First-principles data

At the vdW-DF3-opt1 level, orthorhombic IrSi (remark: doubtful: it includes the strain energy of another functional's geometry) shows a formation enthalpy of -0.66 eV per atom. When it is measured, the formation enthalpy is -128 kJ/mol (298 K). At the DFT-LDA level, HfVSe4 (space group P-3m1, no. 164) (remark: doubtful: it includes the strain energy of another functional's geometry) shows a formation enthalpy of -0.90 eV per atom.